First-principles data

Compound; System; Functional; Remark; Result
missing O atom with F added, near the boundary of amorphous ZrO₂ on amorphous SiO₂; at a depth of 0.3 Å in amorphous ZrO₂ from interface 1; HISS; "one site in one model; not checked against measurements"; "Eb(F) at constant q = +1 (vs. free F atom, Eb > 0 means bound) 7.12 eV; Eb(F) at constant q = 0 (vs. free F atom, Eb > 0 means bound) 4.94 eV; Eb(F) at EF = EC of a-ZrO₂ (vs. free F atom, Eb > 0 means bound) 5.17 eV"
Si dangling bond with three O back-bonds plus an added F atom near the interface between SiO₂ and Si(110), model 2; at a depth of 3.5 Å in amorphous SiO₂ from interface 1; HISS; "one site in one model; the site was built around H, so may be tight; a lower structure may be missing; not checked against measurements"; "Eb(F) at constant q = 0 (vs. free F atom, Eb > 0 means bound) 6.77 eV; fluorine binding energy referenced to the free atom for a Fermi level at the silicon valence band edge (positive when bound) 5.87 eV; BE relative to gas-phase atomic F (EF = (EC + EV)/2 of Si, positive = favorable binding) 6.58 eV; fluorine binding energy referenced to the free atom for a Fermi level at the silicon conduction band edge (positive when bound) 6.77 eV"
nitrogen on the oxygen site with added fluorine near the interface of a-SiO₂ on a-InGaZnO₄; at a depth of 3.0 Å in amorphous InGaZnO₄ from interface 1; DFT-r2SCAN; "one site in one model; its depth differs with its charge; not checked against measurements"; Eb(F) at constant q = -1 (vs. free F atom, Eb > 0 means bound) 2.78 eV
O vacancy with added F near the Si₄O₅N₂/Si(001) interface; at a depth of 1.5 Å in amorphous Si₄O₅N₂ from interface 1; HISS; "one site in one model; the passivant doesn't stay bonded at the defect; its rebonding leaves an atom further out short of a bond; not checked against measurements"; Eb(F) at constant q = 0 (vs. free F atom, Eb > 0 means bound) 3.80 eV